1. rhombohedral Al5Ir (space group #167): revPBE density of states within about 0.4 eV of the Fermi level 0.420 states/eV per atom
2. tetragonal LaCsP2O7 (space group #123): GGA-PBEsol density of states within about 0.4 eV of the Fermi level 0.065 states/eV per atom
3. monoclinic GaAl2Au3S6 (space group #8): revPBE (remark: doubtful) density of states within about 0.4 eV of the Fermi level 0.345 states/eV per atom
4. Ti2TaNbCo8 (space group R3m), at 2.5 GPa: GGA-PBE density of states within about 0.4 eV of the Fermi level 1.451 states/eV per atom
5. hexagonal ordered V5Sn1.5Si1.5 (space group #189), lattice parameters set to V10Ge3Si3 values: GGA-PBE density of states within about 0.4 eV of the Fermi level 0.788 states/eV per atom
6. orthorhombic Ga6Fe6Hf (space group #71), +3% biaxial strain parallel to (001), zero out-of-plane strain: LAK density of states within about 0.4 eV of the Fermi level 0.379 states/eV per atom, spin polarisation near the Fermi level -0.84 %, largest spin moment on one atom 2.626 μB
7. trigonal Al4In2N5Sb (space group #156), -2% isotropic strain within the (0001) plane: r2SCAN+rVV10 density of states within about 0.4 eV of the Fermi level 0.097 states/eV per atom
8. orthorhombic Ni7PdCoFe3 (space group #25), +1.5% biaxial strain parallel to (001), zero out-of-plane strain: GGA-PBEsol density of states within about 0.4 eV of the Fermi level 0.851 states/eV per atom, spin polarisation near the Fermi level -57.67 %, largest spin moment on one atom 2.958 μB, energy relative to the unstrained cell 6.776 meV/atom, mean in-plane stress, positive in tension 6.653 GPa
9. cubic PdS2 (space group #205), lattice parameters set to PdSe2 values: GGA-PBE density of states within about 0.4 eV of the Fermi level 0.623 states/eV per atom
10. monoclinic Ge11Sn3 (space group #8): DFT-LDA density of states within about 0.4 eV of the Fermi level 0.059 states/eV per atom
11. orthorhombic Mo2WNbSe8 (space group #44), +1.5% biaxial strain parallel to (010), zero out-of-plane strain: GFN1-xTB (tight binding) density of states within about 0.4 eV of the Fermi level 0.329 states/eV per atom
12. trigonal CoIrRu (space group #156): vdW-DF-C09 density of states within about 0.4 eV of the Fermi level 1.216 states/eV per atom, largest spin moment on one atom 1.218 μB
13. Fe2Co6NiSi3 (space group I4/mmm), -2% uniaxial strain along [100]: GGA-PBEsol density of states within about 0.4 eV of the Fermi level 0.897 states/eV per atom, spin polarisation near the Fermi level -46.23 %, largest spin moment on one atom 2.687 μB, energy relative to the unstrained cell 2.702 meV/atom, uniaxial stress, positive in tension -3.564 GPa
14. Mn3Cu3ZnAl5 (space group P4mm): GGA-PBEsol density of states within about 0.4 eV of the Fermi level 0.448 states/eV per atom, spin polarisation near the Fermi level -20.83 %, largest spin moment on one atom 2.298 μB
15. cubic CoFeSi4 (space group #227): WC density of states within about 0.4 eV of the Fermi level 0.571 states/eV per atom
16. orthorhombic ordered W0.5Mo0.5Si2 (space group #67), +2% isotropic strain within the (010) plane: TPSS density of states within about 0.4 eV of the Fermi level 0.112 states/eV per atom, energy relative to the unstrained cell 16.43 meV/atom, mean in-plane stress, positive in tension 9.629 GPa